We ran r²SCAN on a complex of an O dopant on a F site and a missing F atom in cubic CaF2 [#225] (charge +1, C2v symmetry, atom: the defect's O, with 4 Ca and 4 F as neighbours) and found that its single-atom (Einstein) wavenumber (stiffest axis, with all other atoms held) is 391 cm-1, its single-atom (Einstein) wavenumber (middle axis, with all other atoms held) is 239 cm-1 and its single-atom (Einstein) wavenumber (softest axis, with all other atoms held) is 236 cm-1.
We ran RPBE on r2SCAN+rVV10 geometries on the Pt(111)/wz-Al0.67Sc0.33N(0001)/Pt(111) heterostructure under short-circuit conditions (8 cation planes thick, ordered alloy with zigzag chains of the rarer cation, fcc Pt strained to fit the film, abrupt single-domain model, polarized from bottom to top, with one added H atom in the bottom electrode, one per 55 Å², neutral cell) (remark: not checked against measurements) and found that its formation energy of the added H (relative to H2 at 0 K, uncorrected) is 0.48 eV.
When the reaction O-Hf(NEtMe)3* + H2O → O-Hf(NEtMe)2(OH)* + HNEtMe (co-reactant's ligand exchange; following O-H* + Hf(NEtMe)4 → O-Hf(NEtMe)3* + HNEtMe; the grafted Hf is bonded to two O of the surface) on amorphous InGaZnO4 with a surface OH concentration of 6.9 per nm² (1.16 nm² slab cell) is calculated with transition-state theory on RPBE//r2SCAN+rVV10 (remark: r2SCAN+rVV10 missed its lab check on barriers; one patch of a glass that a learned potential made; the reference surface relaxed to a lower form), the log10 of the rate of crossing the barrier in s⁻¹ (from the gas at 1 Torr, per free site, 200 °C) is -0.6, the log10 of the rate of crossing the barrier in s⁻¹ (from the gas at 1 Torr, per free site, 300 °C) is -0.1, the log10 of the rate of crossing the barrier in s⁻¹ (from the gas at 1 Torr, per free site, 400 °C) is 0.3, the log10 of the rate constant of crossing the barrier in s⁻¹ (from the adsorbed state, 100 °C) is 5.9, the log10 of the rate constant of crossing the barrier in s⁻¹ (from the adsorbed state, 200 °C) is 7.3 and the log10 of the rate constant of crossing the barrier in s⁻¹ (from the adsorbed state, 300 °C) is 8.3.
When the homogeneous gas-phase protolytic reaction between Nb(CH3)3Cl2 and HCOOH producing Nb(HCOO)(CH3)3Cl and HCl is calculated with transition-state theory with Eckart tunneling on r2SCAN-D4//ωB97X-D3(BJ) (remark: the same calculation in ωB97M-V missed its lab check on rates), the log10 of the rate constant in cm³ molecule⁻¹ s⁻¹ (100 °C, high-pressure limit) is -15.1, the log10 of the rate constant in cm³ molecule⁻¹ s⁻¹ (200 °C, high-pressure limit) is -15.1, the log10 of the rate constant in cm³ molecule⁻¹ s⁻¹ (300 °C, high-pressure limit) is -15.0 and the log10 of the rate constant in cm³ molecule⁻¹ s⁻¹ (400 °C, high-pressure limit) is -14.9.
We ran RPBE on Co_6 cluster on the clean IrO2(110) surface (most stable structure located, not reacted with the substrate) (remark: the same calculation in r2SCAN+rVV10 missed its lab check; may include a change of the surface itself; the thin slab distorts) and found that its binding energy per atom against isolated adatoms (positive if bound) is 0.46 eV, its energy to detach one atom as an isolated adatom is 0.07 eV, its energy per atom relative to the bulk metal is 0.78 eV, its binding energy per atom against free atoms (positive if bound) is 3.57 eV and its energy to split into adsorbed clusters of 4 and 2 atoms is 0.26 eV.
When a surface Si atom (bonded to O and 2 Si, and to I of the adsorbate; 1.6 Å below the adsorbate-free surface's top heavy atom) beside reacted SiH2I2 (split into H2ISi (on Ge) and I (on Si)) on Si0.5Ge0.5(100) with OH and H coadsorbed at the Si and Ge sites, respectively, of every dimer, on alternate sides of the row (adsorbed at an areal density of 0.82/nm²) is calculated with r2SCAN+rVV10 (remark: one random arrangement of the alloy; other products may be lower), the bond length Si-O is 1.65 Å, the shortest bond length Si-Si is 2.33 Å, the longest bond length Si-Si is 2.37 Å and the bond length Si-I (to the adsorbate) is 2.49 Å.
We ran LAK ΔSCF on r2SCAN geometries on an In atom (neighbours O at 2.07, 2.08, 2.09 and 2.13 Å; nearest metal Zn at 3.22 Å; 2.43 Å from the defect) at an O vacancy (charge +2; the missing O was bonded to 3 In; nearest metals In at 2.4 Å, In at 2.5 Å, Zn at 2.8 Å, In at 3.2 Å and In at 3.4 Å) in non-crystalline In-Zn oxide of metal composition In:Zn = 2:1 (remark: not checked against measurements; a learned potential made the glass; without the cell's charged background, about 0.2 eV higher per unit of positive charge) and found that its core-level In 3d binding-energy shift (relative to its element's mean in the defect-free film) is 0.42 eV.
We ran r2SCAN+rVV10 on Pca2₁ HfO2 with 3.12% Y on cation sites and 1.56% H on anion sites (no applied stress, Hf31YO63H quasirandom supercell (one configuration), homogeneous reversal via polar-spacer layer interchange) (remark: this method missed its lab check; another path to the same state is lower; real films switch at far lower fields) and found that its intrinsic coercive field from the path's steepest slope (forward) is 17.7 MV/cm and its intrinsic coercive field from the path's steepest slope (backward) is 16.2 MV/cm.
When a Ru dopant on a Ti site in rutile O2Ti [#136] (charge 0, spin 1, about D2h symmetry, nucleus: O with 3 Ti at 1.94 to 1.98 Å, 4.58 Å from the atom with the most spin, mean of 8 alike) is calculated with r2SCAN on HSE06 geometries, the quadrupole coupling eQVzz/h of ¹⁷O is 1.35 MHz and the net spin on the atom (in its Voronoi cell) is 0.003 electrons.
We ran rev-vdW-DF2//r2SCAN+rVV10 on the reaction C2H5* + H* → C2H6(g) (recombinative desorption) at two bonded surface atoms (Al-C2H5 and N-H) on otherwise adsorbate-free AlN(11-20) (periodic cell with a 1.07 nm² cross section) (remark: not checked against measurements) and found that its reaction energy (to the separated products) is 0.62 eV.
We ran BEEF-vdW on rescaled rev-vdW-DF2 geometries on O absorbed interstitially just under the (10-10) surface of Ru (O adlayer at 14.4 at./nm² (10 at./cell), most weakly held atom buried at its energetically preferred site no more than 2.15 Å down, rest of the layer still on the surface) (remark: the same calculation in rev-vdW-DF2 missed its lab check on pure metals; reference state: metastable, as a structure with a displaced host atom lies lower) and found that its energy relative to O on the surface is 0.00 eV.
When a single fluorine adatom on a bare MgO(100) surface is calculated with transition-state theory on rev-vdW-DF2 with r2SCAN+rVV10's prefactor (remark: the same calculation in r2SCAN+rVV10 missed its lab check on barriers; only a scale, as the barrier is under 3 kT), the rate per path of hopping in the easiest direction (25 °C) is 2.1e+12 s⁻¹, the rate per path of hopping in the easiest direction (100 °C) is 2.4e+12 s⁻¹, the rate per path of hopping in the easiest direction (250 °C) is 2.7e+12 s⁻¹ and the rate per path of hopping in the easiest direction (400 °C) is 2.9e+12 s⁻¹.
When an In atom (bonded to 5 O; to 6 O without the defect; 2.41 Å from the defect) at an O vacancy (charge 0; the missing O was bonded to 1 In and 2 Ga; nearest metals Ga at 1.3 Å, Ga at 1.8 Å, In at 2.4 Å, Ga at 3.3 Å and Ga at 3.6 Å) in non-crystalline In-Ga oxide of metal composition In:Ga = 1:5 is calculated with LAK on r2SCAN geometries (remark: such values missed their lab check, which had only other elements; a learned potential made the glass), the quadrupole coupling C_Q of ¹¹⁵In is -244 MHz.
We ran r2SCAN ΔSCF on r2SCAN+rVV10 geometries on a surface Cu atom (bonded to 9 Cu, and to N of the adsorbate; 0.3 Å above the adsorbate-free surface's top heavy atom; one of 2 alike) beside intact adsorbed HfCp(NMe2)3 on bare Cu(100) surface (adsorbed at an areal density of 0.99/nm²) (remark: its lab check passed, but had no case like this) and found that its core-level Cu 2p3/2 binding energy (from the Fermi level, calibrated to one measured line) is 932.50 eV, its core-level Cu 2p3/2 binding-energy shift (relative to the substrate's own line) is -0.30 eV, its initial-state part of the Cu 2p3/2 shift (relative to the substrate's own line) is -0.33 eV and its final-state (screening) part of the Cu 2p3/2 shift (relative to the substrate's own line) is 0.03 eV.
We ran LC-ωPBE-D3(BJ)/SMD//B3LYP-D4 on the aqueous-phase hydrolysis of the Ge-O linkage by water in the GeH2(SiH3)-OH cluster representing SiGe (model with 3 extra explicit waters, reacting associatively in pure water) (remark: this method missed its lab check) and found that its Gibbs energy of the reactant complex relative to the separated reactants (25 °C) is 15.1 kJ/mol, its Gibbs energy of the intermediate relative to the separated reactants (adduct, 25 °C) is 104.0 kJ/mol and its Gibbs energy of the product complex relative to the separated reactants (25 °C) is 14.0 kJ/mol.
When a complex of a C dopant on a N site and a missing N atom in β-N4Si3 (3-fold Si-coordinated N site (mean distance 1.73 Å) and 3-fold Si-coordinated N site (mean distance 1.74 Å), total magnetic moment 1 μB for q = -1 and 0 μB for q = -2, metastable configuration for q = -2) is calculated with r²SCAN (remark: the pair isn't bound at some charges; from an extrapolated curve; such barriers missed their lab check, and real ones can be far lower), the classical capture barrier from the configuration-coordinate curves (hole capture at charge -2) is 1.75 eV.
We ran HSE on a complex of Be on a lattice site and Be on a lattice site in cubic C [#227] (charge +1, spin 1/2, about Cs symmetry, nucleus: C with 4 C at 1.54 to 1.56 Å, 2.46 Å from the atom with the most spin) and found that its isotropic ¹³C hyperfine coupling a is 12.2 MHz, its axial ¹³C hyperfine coupling b (A∥ = a + 2b) is 3.75 MHz, its net spin on the atom (in its Voronoi cell) is 0.025 electrons, its net s spin on the atom (in its PAW sphere) is 0.002 electrons and its net p spin on the atom (in its PAW sphere) is 0.019 electrons.
We ran r2SCAN+rVV10//rev-vdW-DF2 on CH3OH on Rh(211) with 1.7 preadsorbed MeCp ligands per nm² (simulation cell of 1.78 nm² in the surface plane) (remark: the same calculation in rev-vdW-DF2 missed its lab check on clean surfaces; the layer has a lower arrangement that the search missed; the slab's lower magnetic state isn't used; the clean surface's cell may differ in width) and found that its change in adsorption energy from the clean surface (positive if weaker) is 0.04 eV.
We ran r2SCAN molecular dynamics on the recoil ejection of HCl from the surface of initially bare amorphous HfO2, then modified (added HCl: 10.0 per nm²) (kick along the outward normal to the group HCl as a whole, which has no covalent bonds to the surface and whose Cl lies 1.31 Å below the highest atom, 1.19 nm² cell at 0 K) (remark: not checked against measurements; may be off, as the trajectory didn't conserve energy well; a learned potential made the glass) and found that its threshold recoil energy is 0.390 eV and its ratio of the threshold recoil energy to the frozen-atom removal energy is 1.01.
When a Zn atom (bonded to 3 O; to 4 O without the defect; 3.72 Å from the defect) at an O vacancy holding one H (charge -1; as H on metal; the missing O was bonded to 2 Ga and 2 Zn; nearest metals Ga at 1.8 Å, Zn at 2.1 Å, Zn at 2.1 Å, Ga at 2.4 Å and Ga at 3.3 Å) in non-crystalline Ga-Zn oxide of metal composition Ga:Zn = 2:1 is calculated with r²SCAN (remark: such values missed their lab check; a learned potential made the glass; metals trap two of the electrons; includes a lasting rearrangement of the glass), the quadrupole coupling C_Q of ⁶⁷Zn is 56.3 MHz and the field-gradient asymmetry η is 0.12.
When a complex of a Si dopant on an In site and interstitial O in c-In2O3 (charge +1, C1 symmetry, local vibrational mode: the 5th highest of 5 found about its light atoms) is calculated with r²SCAN (remark: may lie within the host's longitudinal optical band), the share of the mode's kinetic energy (on the defect's Si) is 0.04.
We ran r²SCAN on a regular Si–Si bond with an extra O near the interface of SiO2 on Si0.75Ge0.25(001) strained to the silicon lattice (1.6 angstroms inside the Si0.75Ge0.25 from interface 1) (remark: one site in one model; shallow levels aren't counted) and found that its stable charge across the gap of Si0.75Ge0.25 is 0.00 e.
We ran rev-vdW-DF2 on Ir(EtCp)(chd) adsorbed on Ir(211) precovered with 7.7 CO per nm² (1.82 nm² cell, chd: 1,3-cyclohexadiene) (remark: this method missed its lab check on clean surfaces; an adsorbate's ring lies on the surface, and has nearly left its metal) and found that its adsorption energy (negative if bound) is -2.38 eV and its change in adsorption energy from the clean surface (positive if weaker) is 2.59 eV.
We ran r2SCAN+rVV10 on the removal of one surface atom as PBr3(g) on initially bare InP(110) surface at HBr coverage of 8.2 nm⁻² (lateral cell area of 1.47 nm²) (remark: not checked against measurements; a rebuilt layer, which a real surface needn't reach; an upper bound) and found that its removal energy (at the easiest site found, with any ligands taken from the surface) is 5.44 eV.